Calculated properties

Calculations on V at the Σ3 (112)[1-10] symmetric tilt grain boundary in fcc Cu (one solute atom per 0.63 nm²) with RPBE (remark: only its sign in r2SCAN was checked against measurements) yield a change in ideal work of separation per segregant atom, Rice-Wang thermodynamic model, segregant at its most favourable site on either fracture surface (negative if embrittling) of 0.04 eV.
Calculations on the second intermediate in the aqueous cleavage of the Ga-Sb bond of GaCl2(H2O)-SbH2 (a cluster model of GaSb) by H3PO4 (3 further explicit waters, etchant at 1 mol/L, a path on which the metal first binds the new group; at this point: with the bond whole and a new group other than water on the metal) with ωB97M-V/SMD//B3LYP-D4 yield a Ga(central)–Sb(leaving) Wiberg index of 0.79, an IAO partial charge of the central Ga of 0.77 e and a q_IAO(leaving Sb) of 0.75 e.
Calculations on Zr_{Al}-Zr_{Al} in wurtzite aluminum nitride (charge +1, spin 1/2, about Cs symmetry, nucleus: Al with 4 N at 1.85 to 1.90 Å, 3.25 Å from the atom with the most spin) with PBEsol on HSE06 geometries (remark: the isotropic part lacks core polarization) yield a ²⁷Al isotropic hyperfine coupling constant of 11.3 MHz and a ²⁷Al dipolar hyperfine coupling b (A∥ = a_iso + 2b) of 0.92 MHz.
With LAK ΔSCF on r2SCAN geometries, we obtain for a Ga atom (neighbours O at 1.87, 1.92, 1.96 and 2.08 Å; H at 1.61 Å; nearest metal Zn at 2.86 Å; 1.61 Å from the defect) at an O vacancy with one H 2.5 Å away (charge -1; as H on metal; the missing O was bonded to 2 Ga and 2 Zn; the metals nearest to the vacant site are Zn at 1.6 Å, Ga at 2.1 Å, Ga at 2.2 Å, Zn at 2.4 Å and Ga at 3.6 Å) in amorphous Ga-Zn-O with Ga:Zn = 2:1 (remark: not checked against measurements; a learned potential made the glass; metals trap two of the electrons; without the cell's charged background, about 0.2 eV higher per unit of positive charge) a Ga 2p core-level binding energy shift relative to the Ga average in the defect-free film of -0.69 eV.
With r2SCAN+rVV10, we obtain for the band of the bend of OH bonded to Ga and In (the 3rd highest in wavenumber of 3 such; 2 modes per cell) at the reacting site before the step O-H* + AlMe3 → O-AlMe2* + CH4 on amorphous InGaZnO₄ surface with 6.9 OH groups per nm² (1.2 nm² cell) (remark: not checked against measurements; one small patch, and a learned potential made the glass) an absolute IR intensity A per cell (E-field perpendicular to the surface) of 9.9 km/mol.
Calculations on interstitial N in the Nb(110) subsurface (1.6 N atoms/nm², most stable site up to 2.15 Å deep) with rev-vdW-DF2 yield a max. host atom displacement of 0.60 Å and a host-lattice distortion energy E_dist of 0.92 eV.
With DD-PBE0 on HSE06 geometries, we obtain for Pt_{Si}-Se_{Si} in diamond cubic silicon in #227 (charge 0, spin 1, about C3v symmetry, nucleus: Si with 4 Si at 2.36 Å, 5.94 Å from the atom with the most spin, mean of 6 alike) (remark: the ground state is unsure; sensitive to the k-mesh; rough, as it's sensitive to the k-mesh; the isotropic part lacks core polarization) a Si-29 contact hyperfine constant of -19.7 MHz and a ²⁹Si anisotropic hyperfine parameter b (with A∥ = a + 2b) of -2.18 MHz.
Calculations on an O atom (bonded to 1 In, 2 Ga and 1 Zn; 3.28 Å from the defect) at an O vacancy (charge 0; the missing O was bonded to 2 In, 1 Ga and 1 Zn; nearest metals Zn at 1.7 Å, In at 2.1 Å, In at 2.1 Å, Ga at 2.5 Å and In at 3.3 Å) in a-In–Ga–Zn–O with cation ratio In:Ga:Zn = 1:2:1 with DFT-r2SCAN (remark: such values missed their lab check; a learned potential made the glass) yield a C_Q (e²qQ/h) of ¹⁷O of -2.15 MHz and a η (EFG) of 0.68.
Calculations on the band of the C-C stretch of CH3 bonded to C (mixed with the rock of CH3 bonded to C; the lower in wavenumber of 2 such; one mode per cell) at the reacting site after the step OH* + EtSH → SEt* + H2O on hydroxylated monoclinic HfO2(-111), with 2.3 terminal OH and 2.3 bridging OH per nm² (1.3 nm² cell) with DFT-PBEsol (remark: not checked against measurements; the product may have lower forms) yield an absolute IR intensity A per cell (E-field perpendicular to the surface) of 0.5 km/mol.
With r2SCAN+rVV10 on r2SCAN geometries, we obtain for the recoil ejection of Ti from the surface of bare C54-TiSi2(001) (kick along the outward normal to the Ti atom, which has 2 Ti-Ti and 8 Ti-Si bonds to the surface and lies 0.07 Å below the highest atom, 1.57 nm² cell at 0 K) (remark: not checked against measurements; the free atom's calculated spin isn't the real one's) an unrelaxed binding energy of Ti (cost of removal as a neutral atom, all atoms fixed) of 6.82 eV.
Calculations on gaseous InCl2(SMe) (name: dichloro(methanethiolato)indium) with binary-encounter-Bethe (BEB) theory on G0W0 levels//ωB97X-D3(BJ) (remark: this method missed its lab check) yield a maximum total electron-impact ionization cross section of 17.6 Å².
Calculations on the cleavage of the In–P bond by aqueous OH⁻ in the In(OH)₂(H₂O)-PH₂ cluster model of InP (no further explicit waters, etchant at 1 mol/L, hydrolysis) with PBE0-D3(BJ)/SMD//B3LYP-D4 (remark: this method missed its lab check; includes the metal's uptake of water; the metal may hold too few waters; with so few waters the separated reactants lie too high, so the etchant seems too reactive) yield a free energy of the pre-reaction complex with respect to the isolated reactants at 25 °C of -78.8 kJ mol⁻¹, a free energy of TS1 (forming In-O, breaking In-P) relative to isolated reactants at 25 °C of 25.4 kJ mol⁻¹, a ΔG_INT relative to infinitely separated reactants (bond cleaved, no new group besides water bound to the metal), 25 °C of 18.9 kJ mol⁻¹ and a G_rel of the product complex (25 °C, reference: infinitely separated reactants) of -38.9 kJ mol⁻¹.
With PBEsol ΔSCF on r2SCAN+rVV10 geometries, we obtain for an N atom (in a molecule with no bond to the surface; bonded to 2 C and Mo; one of 2 alike) of intact adsorbed Mo(NtBu)2(NMe2)2 on hydroxylated α-Al2O3(0001), with 15.3 bridging OH per nm² (coverage 0.73 per nm²) (remark: its lab check passed, but had no case like this) a N 1s binding energy (referenced to the vacuum level of the adsorbate-free surface, calibrated to one measured line) of 402.55 eV.
Calculations on the aqueous equilibrium [Mn(H3SiO4)(H2O)5]⁺ + H3SiO4⁻ ⇌ [Mn(H3SiO4)2(H2O)4] + H2O (ligand, in any protonation state: silicate) with ωB97M-V/SMD//B3LYP-D4 with 12 explicit outer waters (remark: this method missed its lab check; the method's mean absolute error on like measurements is 2.5 log units) yield a common logarithm of the equilibrium binding constant at 25 °C of 2.2 and a standard reaction free energy ΔG° at 25 °C of -12.7 kJ mol⁻¹.
Calculations on an ordered monolayer of the sulfonic acid C10H5F17O3S (R-SO3H → RSO3* + ½ H2, R = 1H,1H,2H,2H-perfluorodecyl) on bare Mo(110) (2.38 molecules per nm², 1 per cell) with BEEF-vdW on rev-vdW-DF2 geometries (remark: not checked against measurements) yield a grafting energy per molecule from the vapour onto the ungrafted surface (favourable when negative) of -2.91 eV and a bare-surface work function Φ0 of 4.80 eV.
With DFT-HSE06, we obtain for an O vacancy with added NH near the interface of amorphous Al₂O₃ on amorphous In₃GaZn₂O₈ (0.4 Å into the amorphous In3GaZn2O8 from interface 1) (remark: one site in one model; the passivant doesn't stay bonded at the defect) a M_tot (spin) for charge state +6 of 0.00 μB.